| Compound | Symmetry | System | Method | Remark | Result |
|---|---|---|---|---|---|
| Cu3Li | Pm-3m | - | RPA@r2SCAN | doubtful: it includes the strain energy of another functional's geometry | energy of formation 0.0 eV per atom |
| Nb3Ru5Ni4 | Pmmm | -1% equibiaxial strain in (100) | HISS | - | density of states within about 0.4 eV of the Fermi level 0.431 states/eV per atom; energy relative to the unstrained cell 3.860 meV/atom; mean in-plane stress, positive in tension -4.755 GPa |
| ZrHf2N | P4/nmm | - | DFT (PBEsol) | - | volume 17 Å³ per atom |
| RuCuAl3 | I4mm | - | DFT (r2SCAN) | doubtful: two programs disagree under PBEsol | refractive index at 193 nm 1.588 |
| Sc2CdGa2 | P4/mbm | - | BEEF-vdW | doubtful: it relaxed to a cell whose proportions differ from the given one's by over 8% | energy of formation -0.5 eV per atom |
| Zr2Pt6B | Fm-3m | - | vdW-DF3-opt1 | without LO-TO splitting | top optical phonon 497 cm⁻¹ |
| Sn2GeSe6 | - | two-dimensional crystal | DFT (PBEsol) | - | calculated smallest direct gap 0.332 eV |
| Sr2ZnAg4Ga3 | P-4m2 | on the lattice of Sr2MgAg4Ga3 | DFT (PBEsol) | - | reflectance at 589 nm 77.35 %; refractive index at 589 nm 1.067; extinction coefficient at 589 nm 3.818; refractive index at 193 nm 0.825; extinction coefficient at 193 nm 1.617 |